MgMoRh2 (P4/mmm) by r²SCAN (remark: without LO-TO splitting) => maximum zone-center phonon frequency (no LO-TO splitting) 295 cm^-1
MgBiSbF12 (P1, triclinic), biaxially strained by +3% in the (001) plane, cell otherwise fixed by PET-OMat-S+D3(BJ) (machine-learned potential) (remark: without LO-TO splitting) => maximum zone-center phonon frequency (no LO-TO splitting) 667 cm^-1